Computed values

DFT-PBEsol predicts that TaTiWC3 (I4mm) has a formation energy per atom of -0.54 eV/atom.

DFT-PBEsol predicts that hexagonal beryllium (P6₃/mmc) has a lowest Γ-point phonon frequency excluding acoustic modes (imaginary reported as negative) of 471.8 cm^-1, a phonon contribution to the basal-plane electrical resistivity at 300 K of 3.201 uOhm cm, a phonon-limited electrical resistivity ρ_c at 300 K of 4.203 uOhm cm and an electronic mean free path at T = 300 K of 60.89 nm. When it is measured, the resistivity is 3.67 μΩ cm (single crystal, in the basal plane, 300 K, residual resistivity ratio 15.5) and the resistivity is 4.31 μΩ cm (single crystal, along c, 293 K, 99.99 wt% pure).

DFT-PBEsol gives cubic boron arsenide (+1.6% biaxial strain in (111), no Poisson relaxation) a mean nearest-neighbour distance of 2.072 angstrom, a minimum distance from As to its nearest neighbors of 2.072 angstrom and a distance from arsenic to the furthest atom in its first coordination sphere of 2.092 angstrom.

DFT-PBEsol predicts that LiIrGa2 (Fm-3m) has a bulk modulus B of 140 GPa.